Simulation summary

With DFT (r2SCAN), we obtain for half-Heusler ThPtSn a calculated density of 11.55 g/cm3, an E_hull (compound itself excluded from the hull) of -110 meV/atom and a cohesive energy of 6.14 eV per atom.
Calculations on TcRhGa2 in Fm-3m with DFT (r2SCAN) yield a calculated density of 10.27 g/cm3, an E_hull (compound itself excluded from the hull) of 144 meV/atom, a cohesive energy of 4.70 eV per atom and an electronic density of states at the Fermi level N(EF) of 0.90 per eV per atom.
Calculations on Pr6O7Se2 in P31m with DFT (r2SCAN) yield a calculated density of 6.23 g/cm3 and an E_hull (compound itself excluded from the hull) of 53 meV/atom.
Calculations on BaGaSbO in Pmn21 with DFT (r2SCAN) yield a calculated density of 5.49 g/cm3, an E_hull (compound itself excluded from the hull) of 9 meV/atom and a cohesive energy of 4.22 eV per atom.
Calculations on BiSBr in C2/m with r2SCAN+rVV10 yield a calculated density of 6.34 g/cm3, an E_hull (compound itself excluded from the hull) of 30 meV/atom and a cohesive energy of 2.99 eV per atom. Measurements on BiSBr (Pnma) find a density of 6.83 g/cm³ (298 K, X-ray).
Calculations on HfSiAs in P4/nmm with DFT (r2SCAN) yield a calculated density of 8.82 g/cm3, an E_hull (compound itself excluded from the hull) of 21 meV/atom, a cohesive energy of 5.38 eV per atom and an electronic density of states at the Fermi level N(EF) of 0.30 per eV per atom.
Calculations on Ga₂GeSe₂ in P3m1 with optB86b-vdW yield a calculated density of 4.96 g/cm3 and an E_hull (compound itself excluded from the hull) of 9 meV/atom.
Calculations on Y₂OsBr₂ in R3m (NSP calculation) with rev-vdW-DF2 yield a calculated density of 6.47 g/cm3 and an electronic density of states at the Fermi level N(EF) of 0.393 per eV per atom.
With r2SCAN+rVV10, we obtain for Mg2PtZn in Fm-3m a calculated density of 8.06 g/cm3, an E_hull (compound itself excluded from the hull) of 65 meV/atom, a cohesive energy of 3.38 eV per atom and an electronic density of states at the Fermi level N(EF) of 0.27 per eV per atom.
With DFT-PBEsol, we obtain for Hg₃In in Pm3̄m a calculated density of 12.42 g/cm3 and an electronic density of states at the Fermi level N(EF) of 0.28 per eV per atom.
With DFT (r2SCAN), we obtain for ilmenite-type CdGeO₃ a calculated density of 6.83 g/cm3, an E_hull (compound itself excluded from the hull) of 12 meV/atom and a cohesive energy of 4.33 eV per atom. As measured, CdGeO3 (diopside type, C2/c) has a density of 5.7 g/cm³ (direct density measurement).
Calculations on AuTlAs₂ in C2/m with DFT-PBEsol yield a calculated density of 9.92 g/cm3 and an electronic density of states at the Fermi level N(EF) of 0.25 per eV per atom.